Within r2SCAN, a Cd-on-Mg substitution (site 2 of 3) in intermetallic BaCa2Mg9 (No. 12) (substituted fraction x = 1/27) is found to have an a of 10.86 Å, a b-axis length of 6.272 Å, a c-axis lattice parameter of 10.71 Å, a ⟨d_NN⟩ (dopant site, 6-fold coordination) of 3.090 Å and a volumetric strain based on volume per atom of -0.528 %.
Within r2SCAN+D3(BJ), a P-on-Se substitution (site 1 of 2) in NbSe2Br2 (No. 12) (substituted fraction x = 1/20) is found to have an a of 6.658 Å, a b-axis length of 11.74 Å, a c-axis lattice parameter of 7.071 Å, an average nearest-neighbor distance at the doped site of 2.207 Å and a volumetric strain based on volume per atom of -0.241 %.